Simulation summary

According to PBEsol+SOC, a Mn atom occupying a Nb lattice site (Mn_Nb) in tetragonal yttrium niobate (I4_1/a) (1 of 10 replaced) has a net spin magnetization integrated over the cell of 1.999 μB, a largest local spin magnetic moment μ_spin of 1.594 μB and a largest orbital moment magnitude on any atom of 0.028 μB. According to HSE06 hybrid DFT, a Cu atom occupying an Au lattice site (Cu_Au) in tetragonal NiAu2In (P4/mmm) (1 of 16 replaced) has a density of states N(E) averaged over approximately EF ± 0.4 eV of 0.349 states/eV per atom. According to DFT (PBEsol), a Fe atom occupying a Pd lattice site (Fe_Pd) in orthorhombic LaCoPdP2 (Cmme) (1 of 6 replaced) has a density of states N(E) averaged over approximately EF ± 0.4 eV of 0.471 states/eV per atom, a spin polarization ratio near the Fermi energy of -2.57 %, a net spin magnetization integrated over the cell of 1.953 μB and a largest local spin magnetic moment μ_spin of 1.778 μB. According to r²SCAN+D3(BJ), a neutral Hf-on-Sc antisite (Hf_Sc) in tetragonal ScHfCu (I4mm) (27-atom supercell, elemental reference states) has an energy of formation of -0.18 eV. According to DFT (PBEsol), the (100) surface of Al2BiSbO8 (Cmmm) (9.6 Å film) has a γ_surf of 1.78 J/m². According to HSE06 hybrid DFT, the (110) face of tetragonal TaSe4 (P4/mcc) (8.3 Å slab) (remark: doubtful: it includes the strain energy of another functional's geometry) has a γ_surf of -0.02 J/m². According to vdW-DF-cx, cubic CaPdBi (F-43m) has a density of states N(E) averaged over approximately EF ± 0.2 eV of 0.720 states/eV per atom and an average vF of 4.652 10⁵ m/s. At the r2SCAN meta-GGA level, tetragonal W4Mo (I4/m) shows a cell length a of 7.078 Å, a c-axis lattice parameter of 3.165 Å, a density of 17.41 g/cm3, an average nearest-neighbor distance of 2.740 Å and a shortest nearest-neighbor distance of 2.740 Å.